Calculated properties

* antifluorite Na$_{2}$Se (Fm$\bar{3}$m): PBE m$_{e}$* 0.23 m0
* ordered Ge$_{0.5}$Si$_{0.5}$C (R3m): SCAN m$_{e}$* 0.30 m0
* 2H-Si$_{0.5}$Ge$_{0.5}$, -2.4% biaxial strain in the (0001) plane, other dimensions held: GLLB-SC m$_{e}$* 0.27 m0
* perovskite CsCdF₃, biaxially strained by +1% in the (001) plane: PBEsol m$_{e}$* 0.40 m0
* ordered In$_{0.25}$Ga$_{0.75}$P (I$\bar{4}$2m), on the lattice of InGa3As4: r²SCAN m$_{e}$* 0.07 m0
* zinc-blende BeS (F-43m), +0.8% uniaxial strain along [111]: PBEsol m$_{e}$* 0.36 m0
* 3C-SiC (F$\bar{4}$3m): SCAN m$_{e}$* 0.29 m0 [lab value: electron mass 0.31 m_e (zincblende)]
* InAl$_{2}$PAs$_{2}$ (I$\bar{4}$m2): LDA m$_{e}$* 0.11 m0
* HfSiC$_{2}$ (R3m): GLLB-SC (remark: doubtful) m$_{e}$* 0.52 m0
* K$_{4}$ZnAs$_{2}$ (R$\bar{3}$m): r²SCAN m$_{e}$* 0.26 m0
* wurtzite CdSe (P63mc): PBEsol m$_{e}$* 0.05 m0 [lab value: electron mass 0.13 m_e (wurtzite, 300 K)]
* ordered In$_{0.5}$Al$_{0.5}$P (P$\bar{4}$m2), +2.4% biaxial strain in the (100) plane, other dimensions held: GLLB-SC (remark: doubtful) m$_{e}$* 0.32 m0
* ThCr2Si2-type BaCu$_{2}$S$_{2}$: r²SCAN m$_{e}$* 0.29 m0
* antifluorite Li2S (Fm-3m), +2.4% biaxial strain in the (111) plane, other dimensions held: PBE m$_{e}$* 0.41 m0
* rutile HfO$_{2}$: PBE m$_{e}$* 0.75 m0
* NaNbS$_{2}$ (P6$_{3}$/mmc), -1.5% uniaxial strain along [0001]: optB88-vdW m$_{e}$* 0.59 m0
* Mg$_{4}$H$_{3}$F$_{5}$ (Imm2): PBEsol m$_{e}$* 0.64 m0
* zinc-blende AlP (F$\bar{4}$3m): r²SCAN+D4 m$_{e}$* 0.32 m0
* GeC (R$\bar{3}$m): LDA m$_{e}$* 0.31 m0
* Mg2TeSe (Cm): vdW-DF-C09 m$_{e}$* 0.20 m0
* LiNO₃ (R-3c, #167): LDA (remark: doubtful) m$_{e}$* 2.94 m0
* Li2InGaTe4 (I-4): PBEsol m$_{e}$* 0.21 m0
* Rb$_{3}$AgBr$_{4}$ (Pm$\bar{3}$m): r²SCAN m$_{e}$* 0.35 m0
* tetragonal PtS: revTPSS m$_{e}$* 1.12 m0
* rutile SnO$_{2}$, at 4 GPa: GLLB-SC m$_{e}$* 0.26 m0 [lab value: SnO2 (P42/mnm) at ambient pressure: electron mass 0.3 m_e (density-of-states)]
* rock-salt CsF (Fm$\bar{3}$m), at 2 GPa: r²SCAN m$_{e}$* 0.57 m0
* AlBN$_{2}$ (P$\bar{4}$m2), +1% biaxial strain in the (110) plane: r²SCAN m$_{e}$* 0.40 m0
* antifluorite Na$_{2}$O: r²SCAN m$_{e}$* 0.37 m0
* half-Heusler TiNiGe: MS2 m$_{e}$* 0.83 m0
* zinc-blende AlAs (F-43m), +2% biaxial strain in the (111) plane: MS2 m$_{e}$* 0.33 m0 [lab value: unstrained AlAs (zincblende, F-43m): electron mass 0.35 m_e (X minimum)]
* K3Sb (P63/mmc): PBEsol m$_{e}$* 0.11 m0
* CaZn$_{2}$As$_{2}$ (P$\bar{3}$m1), on the lattice of CaZn2P2: revTPSS m$_{e}$* 0.30 m0